compound; case; theory; remark; result
hexagonal La₂O₃; Sc substitutional on La, charge 0, atom: O with 1 Sc at 2.02 Å and 3 La at 2.38 Å, 2.0 Å from the defect; r2SCAN ΔSCF; such values missed their lab check; "O 1s core-level shift relative to the same site in the perfect crystal 0.43 eV; O 1s core-level binding energy shift relative to the average over O sites in the perfect crystal 0.56 eV; O 1s BE shift due to initial-state effects, relative to the same lattice site in the pristine bulk 0.32 eV; screening contribution to the O 1s binding-energy shift with respect to the corresponding site in the pristine crystal 0.11 eV"
Al₂O₃/cation-terminated In₀.₅Ga₀.₅As(001); "O atom (bonded to 3 Al at 1.78 to 1.87 Å; 2.9 Å from the defect's centre; 2.3 Å into the amorphous Al2O3 from the interface) at a Ga dangling bond (backed by two As and one O) with added OH (charge 0; 0.2 Å into the amorphous Al2O3 from the interface) in a stack"; r2SCAN ΔSCF on HSE06 geometries; "atoms' shifts narrowly missed their lab check; one small model of the interface; the alloy is an ordered stand-in"; O 1s core-level shift (CLS) referenced to the same atom in the defect-free cell 0.16 eV
bare (110) face of GaAs; "O atom (bonded to C; one of 2 alike) of intact adsorbed CoCp(CO)2, at a coverage of 0.74/nm²"; HSE06 ΔSCF on r2SCAN+rVV10 geometries; "not checked against measurements; less sure, as electrons probably drifted into a level that the hole pulls down"; core-level O 1s binding-energy shift (relative to O bonded to C in gaseous CoCp(CO)2) -0.36 eV
SiO₂ on strained Si₀.₇₅Ge₀.₂₅(001) lattice-matched in plane to Si; "O atom (bonded to 2 Si at 1.62 Å with an angle of 148°; 2.4 Å from the defect's centre; 5.5 Å into the amorphous SiO2 from the other interface) at an O vacancy (charge 0; 4.5 Å into the amorphous SiO2 from the interface) in a stack"; PBEsol ΔSCF on HSE06 geometries; "atoms' shifts narrowly missed their lab check; one small model of the interface; the alloy is an ordered stand-in"; "O 1s core-level shift (CLS) referenced to the same atom in the defect-free cell -0.11 eV; initial-state contribution to the O 1s core-level shift relative to the same atom without the defect 0.13 eV; final-state contribution to the O 1s core-level shift relative to the same atom without the defect -0.24 eV"
amorphous InGaZnO4 (cooled at 3 K/ps); "O atom (neighbours Ga at 1.86 Å (which has 4 O), Ga at 1.98 Å (6 O), In at 2.19 Å (6 O); 2.5 Å from the defect) at interstitial H (charge -1; as H on metal; nearest metals In at 1.8 Å, Zn at 2.5 Å, Ga at 2.9 Å, In at 3.1 Å and Ga at 3.1 Å)"; HSE06 ΔSCF on r2SCAN geometries; "not checked against measurements; a learned potential made the glass; usually not the lowest form at this charge; includes a lasting rearrangement of the glass; without the cell's charged background, about 0.2 eV higher per unit of positive charge"; XPS chemical shift ΔEb of the O 1s level relative to its mean in the defect-free film -0.45 eV
a-In–Ga–Zn–O with cation ratio In:Ga:Zn = 1:1:2; "O atom (neighbours Ga at 1.94 Å (which has 4 O), Zn at 2.00 Å (4 O), Zn at 2.02 Å (3 O), Zn at 2.04 Å (4 O); 2.5 Å from the defect) at an O vacancy (charge 0; the missing O was bonded to 2 In and 2 Zn; nearest metals Zn at 1.6 Å, In at 1.9 Å, In at 2.4 Å, Zn at 2.6 Å and Ga at 3.3 Å)"; LAK ΔSCF on r2SCAN geometries; "not checked against measurements; a learned potential made the glass"; XPS chemical shift ΔEb of the O 1s level relative to its mean in the defect-free film 0.72 eV
clean W(110); O atom (bonded to H and O, and to W of the surface) of intact adsorbed H2O2, at a coverage of 0.88/nm²; RPBE ΔSCF on r2SCAN+rVV10 geometries; "not checked against measurements; at best metastable, as a reacted form is lower"; O 1s core-level shift relative to O bonded to H and O in gas-phase H₂O₂ (adsorbate-free surface's work function added) -3.14 eV
non-crystalline Ga-Zn oxide of metal composition Ga:Zn = 2:1; "O atom (of a hydroxyl; neighbours Ga at 1.88 Å (which has 4 O), Ga at 1.88 Å (4 O); H at 1.015 Å; 1.01 Å from the defect) at interstitial H (charge +1; as a hydroxyl; nearest metals Ga at 2.4 Å, Ga at 2.6 Å, Zn at 2.6 Å, Ga at 2.6 Å and Zn at 3.2 Å)"; LAK ΔSCF on r2SCAN geometries; "a learned potential made the glass; without the cell's charged background, about 0.2 eV higher per unit of positive charge"; XPS chemical shift ΔEb of the O 1s level relative to its mean in the defect-free film 1.59 eV
a-In–Ga–Zn–O with cation ratio In:Ga:Zn = 1:2:1; "O atom (neighbours Ga at 1.91 Å (which has 5 O), Ga at 1.97 Å (5 O), Ga at 1.97 Å (6 O); 2.43 Å from the defect) at interstitial H (charge -1; as H on metal; nearest metals Zn at 1.6 Å, Ga at 1.8 Å, Ga at 2.6 Å, Ga at 3.2 Å and In at 3.2 Å)"; LAK ΔSCF on r2SCAN geometries; "not checked against measurements; a learned potential made the glass; usually not the lowest form at this charge; includes a lasting rearrangement of the glass; without the cell's charged background, about 0.2 eV higher per unit of positive charge"; XPS chemical shift ΔEb of the O 1s level relative to its mean in the defect-free film -0.51 eV
non-crystalline Ga-Zn oxide of metal composition Ga:Zn = 1:2; O atom (neighbours Ga at 1.92 Å (which has 4 O), Zn at 1.99 Å (4 O), Zn at 2.00 Å (4 O), Zn at 2.01 Å (4 O)), melt-quench model no. 7, without defects; LAK ΔSCF on r2SCAN geometries; "not checked against measurements; a learned potential made the glass"; XPS chemical shift ΔEb of the O 1s level relative to its mean in the defect-free film 0.18 eV
HfO₂/Si(001); "O atom (bonded to 2 Hf at 1.94 to 1.97 Å with an angle of 136°; 2.4 Å from the defect's centre; 7.0 Å into the amorphous HfO2 from the interface) at an O vacancy (charge 0; 5.3 Å into the amorphous HfO2 from the interface) in a stack"; PBEsol ΔSCF on HSE06 geometries; "atoms' shifts narrowly missed their lab check; one small model of the interface"; "O 1s core-level shift (CLS) referenced to the same atom in the defect-free cell -0.17 eV; initial-state contribution to the O 1s core-level shift relative to the same atom without the defect -0.01 eV; final-state contribution to the O 1s core-level shift relative to the same atom without the defect -0.16 eV"
amorphous In-Zn oxide (In:Zn = 5:1); O atom (of those within 4 Å) whose 1s level changes most at an O vacancy (charge 0); r2SCAN ΔSCF; "not checked against measurements; a learned potential made the glass; most sites may ionize in a larger cell; some sites aren't minima in HSE06; some sites include a lasting rearrangement of the glass"; "avg. ΔBE(O 1s) (21 sites, vs. mean O BE of the defect-free film) 0.05 eV; O 1s binding energy minus its mean over O atoms in the defect-free film, lowest of 21 sites -0.92 eV; O 1s BE shift vs. the defect-free film's O mean (highest of 21 sites) 0.58 eV; intersite spread in the chemical shift of the O 1s photoelectron binding energy (1σ, 21 sites) 0.39 eV; mean core-level binding-energy shift ΔEB of O 1s (3 sites bonded to 2 In and 2 Zn, zero at the O average of the defect-free film) 0.02 eV; mean O 1s binding energy of the 4 sites bound to 3 In minus that of all O atoms in the defect-free film -0.48 eV"
non-crystalline Al₂O₃ layer over a non-crystalline InGaZnO₄ underlayer; "O atom (bonded to 3 Al at 1.78 to 1.84 Å; 2.4 Å from the defect's centre; 5.3 Å into the amorphous Al2O3 from the other interface) at an O vacancy (charge 0; 5.1 Å into the amorphous Al2O3 from the interface) in a stack"; HSE06 ΔSCF; "atoms' shifts narrowly missed their lab check; one small model of the interface"; O 1s core-level shift (CLS) referenced to the same atom in the defect-free cell 0.00 eV
non-crystalline ZrO₂ layer over a non-crystalline Al₂O₃ underlayer; "O atom (bonded to 3 Zr at 2.07 to 2.23 Å; 3.2 Å from the defect's centre; 5.9 Å into the amorphous ZrO2 from the other interface) at an O vacancy (charge 0; 5.7 Å into the amorphous ZrO2 from the interface) in a stack"; PBEsol ΔSCF on HSE06 geometries; "atoms' shifts narrowly missed their lab check; one small model of the interface; includes a wider rearrangement of the stack"; "O 1s core-electron binding energy shift (ΔCEBE), zeroed at the interior average of the amorphous ZrO₂ film without the defect -0.09 eV; initial-state (IS) core-level shift ΔEIS of O 1s, with the mean binding energy inside the defect-free amorphous ZrO₂ taken as zero -0.02 eV; O 1s binding energy shift arising from final-state effects, relative to the average line inside the amorphous ZrO₂ in the absence of the defect -0.07 eV"
amorphous In-Ga oxide (In:Ga = 1:5); O atom (neighbours Ga at 1.87 Å (which has 4 O), Ga at 1.89 Å (5 O), Ga at 1.99 Å (5 O)), defect-free, quenched sample 5; HSE06 ΔSCF on r2SCAN geometries; "not checked against measurements; a learned potential made the glass"; XPS chemical shift ΔEb of the O 1s level relative to its mean in the defect-free film -0.12 eV
Hf0.5Zr0.5O2/SiO2 on Si(001); "O atom (bonded to 3 Zr at 2.04 to 2.48 Å and 1 Hf at 2.07 Å; 0.2 Å from the defect's centre; 2.7 Å into the amorphous Hf0.5Zr0.5O2 from the SiO2/Hf0.5Zr0.5O2 interface nearest the channel's lower face) at an O vacancy (charge +2; 2.8 Å into the amorphous Hf0.5Zr0.5O2 from the SiO2/Hf0.5Zr0.5O2 interface nearest the channel's lower face) in a stack"; r2SCAN ΔSCF on HSE06 geometries; "atoms' shifts narrowly missed their lab check; one small model of the interface; atoms move off their sites; the defect has rebonded away from its first site; a final state kept from drawing electrons into an empty level"; O 1s core-level shift (CLS) referenced to the same atom in the defect-free cell 1.14 eV
amorphous In-Zn oxide (In:Zn = 1:2); "O atom (neighbours Zn at 1.89 Å (which has 4 O), Zn at 1.93 Å (3 O), Zn at 2.00 Å (4 O), Zn at 2.24 Å (4 O); 2.97 Å from the defect) at an O vacancy holding one H (charge +1; as H on metal; the missing O was bonded to 4 Zn; nearest metals Zn at 1.9 Å, Zn at 1.9 Å, Zn at 2.4 Å, Zn at 3.1 Å and Zn at 3.2 Å)"; LAK ΔSCF on r2SCAN geometries; "not checked against measurements; a learned potential made the glass; without the cell's charged background, about 0.2 eV higher per unit of positive charge"; XPS chemical shift ΔEb of the O 1s level relative to its mean in the defect-free film 0.02 eV
non-crystalline In-Ga oxide of metal composition In:Ga = 2:1; "O atom (neighbours Ga at 1.90 Å (which has 4 O), In at 2.06 Å (4 O), In at 2.16 Å (5 O); 2.0 Å from the defect) at an O vacancy holding one H (charge -1; as H on metal; the missing O was bonded to 3 In and 1 Ga; nearest metals In at 1.9 Å, Ga at 2.1 Å, In at 2.1 Å, In at 2.6 Å and In at 3.3 Å)"; LAK ΔSCF on r2SCAN geometries; "not checked against measurements; a learned potential made the glass; the structure isn't a minimum in HSE06; it may ionize in a larger cell; metals trap two of the electrons, and in HSE06 such forms are almost never as stable as charge +1; without the cell's charged background, about 0.2 eV higher per unit of positive charge"; XPS chemical shift ΔEb of the O 1s level relative to its mean in the defect-free film 0.12 eV
interface model of orthorhombic Hf₀.₅Zr₀.₅O₂(100) on a-SiO₂; "O atom (bonded to 1 Si at 1.61 Å, 1 Zr at 2.17 Å and 1 Hf at 2.49 Å; 2.9 Å from the defect's centre; 0.2 Å into the amorphous SiO2 from the interface) at an O vacancy with added Cl (charge 0; spin moment 1 μB; 0.6 Å into the orthorhombic Hf0.5Zr0.5O2 from the interface) in a stack"; HSE06 ΔSCF; "atoms' shifts narrowly missed their lab check; one small model of the interface; the alloy is an ordered stand-in; the mean of any spin-split line"; O 1s core-level shift (CLS) referenced to the same atom in the defect-free cell -0.24 eV
Al₂O₃/Ga-terminated GaAs(001); "O atom (bonded to 1 Al at 1.76 Å, 1 Ga at 1.85 Å and 1 Mg at 1.99 Å; bonded to the added Mg; 0.5 Å into the amorphous Al2O3 from the interface) at a Ga dangling bond (backed by two As and one O) with Mg in place of the Ga (charge 0; at the interface) in a stack"; HSE06 ΔSCF; "atoms' shifts narrowly missed their lab check; one small model of the interface; includes a wider rearrangement of the stack; atoms move off their sites; the defect has rebonded away from its first site"; O 1s core-level shift (CLS) referenced to the same atom in the defect-free cell -0.08 eV
amorphous In-Ga-Zn oxide (In:Ga:Zn = 1:1:4); O atom (neighbours Ga at 1.85 Å (which has 4 O), Zn at 1.89 Å (4 O), Zn at 1.92 Å (4 O)), defect-free, quenched sample 5; HSE06 ΔSCF on r2SCAN geometries; "not checked against measurements; a learned potential made the glass"; XPS chemical shift ΔEb of the O 1s level relative to its mean in the defect-free film -0.20 eV
amorphous Al2O3 on amorphous InGaZn4O7; "O atom (bonded to 2 Al at 1.68 to 1.69 Å with an angle of 131°; 3.0 Å into the amorphous Al2O3 from the interface) in a stack"; PBEsol ΔSCF on HSE06 geometries; "atoms' shifts narrowly missed their lab check; one small model of the interface"; "O 1s BE shift (reference: mean peak position inside the amorphous Al₂O₃ film) -1.28 eV; initial-state O 1s core-level shift with respect to the average line position inside the a-Al₂O₃ -1.27 eV; screening contribution to the O 1s binding energy shift relative to the average in the amorphous Al₂O₃ interior -0.01 eV"
hydroxylated m-ZrO₂(-111) at a bridging OH coverage of 4.5 nm⁻²; "O atom (bonded to C and Si, and to Zr of the surface; one of 3 alike) of intact adsorbed Si(OEt)4, at a coverage of 0.75/nm²"; r2SCAN ΔSCF on r2SCAN+rVV10 geometries; "not checked against measurements; a bond of the surface opens"; "shift in oxygen 1s binding energy from that of oxygen bonded to carbon and silicon in tetraethoxysilane vapour -0.42 eV; initial-state part of the O 1s shift (relative to O bonded to C and Si in gaseous Si(OEt)4) 1.13 eV; final-state (screening) part of the O 1s shift (relative to O bonded to C and Si in gaseous Si(OEt)4) -1.55 eV"
HfO2/SiO2 on Si(001); "O atom (bonded to 2 Si at 1.62 to 1.70 Å and 1 Hf at 2.42 Å; 2.5 Å from the defect's centre; 0.9 Å into the amorphous SiO2 from the SiO2/HfO2 interface nearest the channel's upper face) at an O vacancy (charge 0; 1.6 Å into the amorphous SiO2 from the SiO2/HfO2 interface nearest the channel's upper face) in a stack"; HSE06 ΔSCF; "atoms' shifts narrowly missed their lab check; one small model of the interface"; O 1s core-level shift (CLS) referenced to the same atom in the defect-free cell 2.01 eV